* NbSe2, sheet: GGA-PBE (remark: without LO-TO splitting) highest phonon wavenumber at q = 0 (without LO–TO splitting) 285 cm^-1